DFT-PBEsol gives the band of the Ge-H stretch of GeH bonded to Ge and two Si (one mode per cell) at the reacting site after the step Si-H* + HfCl4 → Si-HfCl3* + HCl on (2×1)-reconstructed Si0.5Ge0.5(100) surface with each dimer atom capped by a single H (1.2 nm² supercell) (remark: not checked against measurements; one random arrangement of the alloy; the product may have lower forms) an IR intensity per cell from the dynamic dipole normal to the surface of 10 km/mol. rev-vdW-DF2 predicts that the band of the bend of SiH bonded to two Cl and Si (the higher in wavenumber of 2 such; one mode per cell) at the reacting site after the step SiHCl3(g) → SiHCl2* + Cl* (at two bonded surface atoms (bare Si and bare Si)) on otherwise H-covered Si(110) (1.3 nm² cell) (remark: not checked against measurements; the product may have lower forms) has an IR intensity per cell from the dynamic dipole normal to the surface of 2.0 km/mol. r2SCAN+rVV10 predicts that the band of the torsion of OH bonded to Si (mixed with the motion of the slab's own bonds; one mode per cell) at the reacting site after the step O-H* + SiMe3Cl → O-SiMe3* + HCl on a-SiO2 surface at a coverage of 4.1 OH/nm² (1.5 nm² supercell) (remark: not checked against measurements; one small patch, and a learned potential made the glass; the product may have lower forms; less sure, as it couples to atoms that were held) has an IR intensity per cell from the dynamic dipole normal to the surface of 0.0 km/mol. HSE06-D3(BJ) predicts that the band of the bend of NH bonded to two Si (the 3rd highest in wavenumber of 3 such; one mode per cell) at the reacting site after the step N-H* + SiMe3Cl → N-SiMe2Cl* + CH4 on (0001) surface of β-Si3N4 bearing 6.0 NH2 and 6.0 NH per square nanometer (1.5 nm² supercell) (remark: not checked against measurements; the product may have lower forms) has an IR intensity per cell from the dynamic dipole normal to the surface of 1.1 km/mol. DFT-PBEsol predicts that the band of the bend of OH bonded to two Al (the higher in wavenumber of 2 such; 21 modes per cell) on hydroxylated α-Al2O3(0001) surface with 15.3 bridging OH groups per nm² (1.4 nm² supercell) (remark: not checked against measurements; rough, from few k-points) has a per-cell infrared absorption intensity summed over x and y in the surface plane of 2000 km/mol. DFT-PBEsol gives the band of the scissor of NH2 bonded to Al and N (one mode per cell) at the reacting site after the step N2H4(g) → N2H3* + H* (at two bonded surface atoms (bare Al and bare N)) on clean AlN(10-10) (1.2 nm² supercell) (remark: not checked against measurements; the product may have lower forms) an IR intensity per cell from the dynamic dipole normal to the surface of 9.4 km/mol. DFT-PBEsol predicts that the band of the antisymmetric C-H stretch of CH3 bonded to N (the lower in wavenumber of 2 such; 9 modes per cell) at the reacting site after the step Ge-H* + Hf(NMe2)4 → Ge-Hf(NMe2)3* + HNMe2 on Ge(100)-(2×1) with the dangling bond of each dimer atom saturated by H (1.3 nm² supercell) (remark: not checked against measurements; the product may have lower forms) has an IR intensity per cell from the dynamic dipole normal to the surface of 94 km/mol. DFT-PBEsol gives the band of the bend of OH bonded to Hf (mixed with the torsion of OH bonded to Hf; the lower in wavenumber of 2 such; one mode per cell) at the reacting site after the step Mo(CO)6 → Mo(CO)5* + CO on hydroxylated m-HfO2(-111) with 2.3 terminal and 2.3 bridging OH groups per nm² (1.3 nm² supercell) (remark: not checked against measurements; the product may have lower forms; less sure, as it couples to atoms that were held; rough, from few k-points) a per-cell infrared absorption intensity summed over x and y in the surface plane of 150 km/mol.